DFT results

O4Ta in P4/mcc / MACE-MPA-0 (machine-learned potential) / formation energy: -1.32 eV per atom
As3GaIn2 in Cmc21 / DFT (PBE) / formation energy: -0.26 eV per atom
MoTaW2 in Cmm2 / DFT (PBEsol) / formation energy: -0.07 eV per atom
GeO6Sr2Zr in Fm-3m / DFT (PBEsol) / formation energy: -2.89 eV per atom
Al5B3N8 in Pm / DFT (PBEsol) / formation energy: -1.13 eV per atom
stishovite (silica) in P42/mnm / BLYP / formation energy: -2.57 eV per atom; vs expt.: formation enthalpy -874.4 kJ/mol (stishovite, 298 K)
Ta2O5 in I4/mmm / RPBE / formation energy: -2.67 eV per atom; vs expt.: Ta2O5 (phase not stated): formation enthalpy -2048 kJ/mol, or -3.032 eV/atom (298 K)
Ba2O9SrTi3 in P4/mmm / DFT (PBEsol) / formation energy: -3.24 eV per atom
Al8Co4Ti in I4/mmm / DFT (PBE) / formation energy: -0.45 eV per atom
Na2NiSbF7 in Imma / PBE+U / formation energy: -2.70 eV per atom
Al2BiO6Sc in R32 / MACE-MPA-0 (machine-learned potential) / formation energy: -2.73 eV per atom
CaHMgN in I-4m2 / PET-MAD-S 1.6 (machine-learned potential) / formation energy: -0.74 eV per atom
Pd12SbSn3 in Pmm2 / DFT (PBE) / formation energy: -0.45 eV per atom
H4Nb2Zr in I41/a / DFT (PBE) / formation energy: -0.33 eV per atom
AlAsInN in Pmm2 / DFT (PBE) / formation energy: -0.24 eV per atom
Al2Cd3Pt3 in Pmm2 / DFT (PBE) (remark: doubtful: it includes the strain energy of another functional's geometry) / formation energy: -0.28 eV per atom
Cu3GaN in Pm-3m / DFT-LDA (remark: doubtful: it includes the strain energy of another functional's geometry) / formation energy: 0.21 eV per atom
Li3BiTe4 in I-42m / PW91 (remark: doubtful: it includes the strain energy of another functional's geometry) / formation energy: -0.49 eV per atom
C2GeSi3 in P3m1 / rev-vdW-DF2 / formation energy: 0.11 eV per atom
Al2O3Rb2S in R-3m / DFT (PBE) / formation energy: -2.16 eV per atom
Ge6HfSi4Sn in C222 / SevenNet-l3i5 (machine-learned potential) / formation energy: 0.12 eV per atom
SnGe3Te4 in Cmmm / SCAN (remark: doubtful: it includes the strain energy of another functional's geometry) / formation energy: -0.06 eV per atom
CMo5N7Ti3 in Cm / DFT (PBE) / formation energy: -0.79 eV per atom
rutile titanium dioxide in P42/mnm / DFT (PBEsol) / formation energy: -3.14 eV per atom; vs expt.: formation enthalpy -944 kJ/mol, or -3.261 eV/atom (rutile, 298 K)
HfIr2 in Fd-3m / DFT (PBEsol) / formation energy: -0.65 eV per atom
BiLi2S4Sc in C2/m / DFT (PBE) / formation energy: -1.25 eV per atom
CaCdS8Zn6 in P-42m / DFT (PBE) / formation energy: -0.88 eV per atom
chromium disulfide (CrS2) in I-42d / rev-vdW-DF2 (remark: doubtful: the cells may be in different spin or electronic states, so their differences needn't come from the stated change) / formation energy: -0.45 eV per atom
Si5Ta3 in P4/mmm / PET-OMat-S (machine-learned potential) / formation energy: 0.06 eV per atom
IrNiPt2Si4 in Pm / r2SCAN meta-GGA (remark: doubtful: it includes the strain energy of another functional's geometry) / formation energy: -0.66 eV per atom
Pb3SnSe2Te2 in Pmmm / r2SCAN meta-GGA / formation energy: -0.49 eV per atom
Bi2Cd in I4122 / PET-MAD-S 1.6 (machine-learned potential) / formation energy: 0.05 eV per atom